Computed values

HSE06 predicts that an Y–Zr defect pair (Y$_\text{Hf}$–Zr$_\text{Hf}$) in polar orthorhombic hafnium oxide (Pca2$_1$) (charge 0, spin 1/2, about C1 symmetry, nucleus: Hf with 7 O at 2.08 to 2.21 Å, 2.13 Å from the atom with the most spin) (remark: the electron may be partly the host's own; the isotropic part lacks core polarization) has a ¹⁷⁷Hf isotropic hyperfine parameter a$_{iso}$ of -16.5 MHz and a ¹⁷⁷Hf dipolar HFC A$_{dip}$ (A∥ = A$_{iso}$ + 2A_dip) of -0.55 MHz.